RPBE//rev-vdW-DF2 gives the reaction Rh(C2H4)2(acac)* + O* → Rh(C2H4)2* + CH3C(O)2CHC(CH3)O* on Rh(211) precovered with 7.9 O per nm² (1.78 nm² cell, acac: acetylacetonate) (remark: the barrier may be too high, as the path starts above the reactants' lowest state; only an estimate, as no saddle converged; it binds differently on the clean surface; the clean surface's cell may differ in width; the clean surface's value is doubtful) a TS energy shift, covered minus clean surface, gas-referenced of 4.38 eV.

RPBE//rev-vdW-DF2 gives the reaction N2H4* → NH2NH* + H* on Ir(111) precovered with 2.5 Me-amd per nm² (1.61 nm² cell, Me-amd: N,N'-dimethylacetamidinate) (remark: the clean surface's cell may differ in width) a TS energy shift, covered minus clean surface, gas-referenced of 0.53 eV.

RPBE//rev-vdW-DF2 predicts that the reaction Mo(CH2CHCH2)Cp(CO)2* → MoCp(CO)2* + CH2CHCH2* on Mo(321) precovered with 1.8 CH2CHCH2 per nm² (1.67 nm² cell) (remark: the barrier may be far too high, as the path may not begin at the reactant's lowest pose; the layer rearranges into a higher form than its reference, and a lower one may exist; the search may have missed a lower arrangement of the layer; the clean surface was searched harder than the layer; the saddle is mainly another motion than the bond's breaking; the clean surface's value is doubtful; it binds differently on the clean surface) has a TS energy shift, covered minus clean surface, gas-referenced of 1.04 eV.

rev-vdW-DF2 predicts that RuOF4* → RuOF3* + F* on Ru(0001) precovered with 23.6 B/nm² (slab cell with a surface area of 1.02 nm²) (remark: this method missed its lab check on clean surfaces' barriers; the layer has a lower arrangement that the search missed; the search may have missed a lower arrangement of the layer; it binds differently on the clean surface) has a TS energy shift, covered minus clean surface, gas-referenced of -0.07 eV.